4H-silicon carbide (P63mc, No. 186), Ru_Si defect, 4H polytype, charge -1, spin 1/2, on the hexagonal site of Si, about Cs symmetry, nucleus: C with 4 Si at 1.88 to 1.90 Å, 4.77 Å from the atom with the most spin, mean of 2 alike by PBEsol on HSE06 geometries -> A_iso(¹³C) 21.2 MHz, b(¹³C) (where A∥ = a + 2b) 1.83 MHz, Voronoi spin population of the atom 0.020 electrons
cubic carbon (Fd-3m, No. 227), Pd_C defect, charge 0, spin 1, about C3v symmetry, nucleus: C with 4 C at 1.54 to 1.56 Å, 2.95 Å from the atom with the most spin, mean of 3 alike by r²SCAN on HSE06 geometries (remark: in a test radical the isotropic part was over 25% off the all-electron value) -> A_iso(¹³C) 8.77 MHz, b(¹³C) (where A∥ = a + 2b) -0.58 MHz